Computed values

amorphous SiO2 with 4.1 OH per nm², reaction O-H* + O-SnI3* → (O)2SnI2* + HI (later ligand exchange; following O-H* + SnI4 → O-SnI3* + HI; the grafted Sn is bonded to one O of the surface), 1.45 nm² cell; HSE06-D3(BJ)//r²SCAN+rVV10 with a CCSD(T) cluster correction (remark: r2SCAN+rVV10 missed its lab check on barriers; one patch of a glass that a learned potential made); E<sub>a</sub> 1.67 eV; activation barrier for the reverse reaction, starting from the adsorbed products 0.63 eV